(2×1)-reconstructed Si(100) surface with each dimer atom capped by one H, C atom (in C5H13AlO; bonded to 3 H and Al; one of 2 alike) of reacted AlMe2(OiPr) (inserted into a surface Si-Si bond), adsorbed at an areal density of 0.85/nm² by HSE06 ΔSCF on r²SCAN+rVV10 geometries (remark: not checked against measurements; other products may be lower) -> core-level C 1s binding-energy shift (relative to C bonded to 3 H and Al in gaseous AlMe2(OiPr)) -1.75 eV
amorphous InGaZnO4 (cooled at 3 K/ps), O atom (neighbours In at 2.07 Å (which has 6 O), In at 2.10 Å (5 O), In at 2.18 Å (5 O)), defect-free, quenched sample 2, 1 eV broadening, energy scale calibrated to ZnO's measured peak by r²SCAN with a full core hole (remark: not checked against measurements; a learned potential made the glass) -> peak cross-section of the O K-edge absorption (1st of 2 peaks) 1.11 Mb, peak cross-section of the O K-edge absorption (2nd of 2 peaks) 0.83 Mb